Computed values

[r2SCAN+U] CaVSi2O7 (C2): pressure coefficient of the band gap dE_g/dP = 4.8 meV/GPa, calculated band-gap deformation potential dE_g/d ln V = -0.75 eV, calculated logarithmic volume derivative of the minimum direct bandgap = -0.71 eV, fractional change in magnetic moment per fractional change in volume = 0.44, bulk modulus B = 155 GPa
[r²SCAN] orthorhombic Pb4IF7 (Cmcm, no. 63): pressure coefficient of the band gap dE_g/dP = 96.1 meV/GPa, calculated band-gap deformation potential dE_g/d ln V = -3.99 eV, bulk modulus B = 41.5 GPa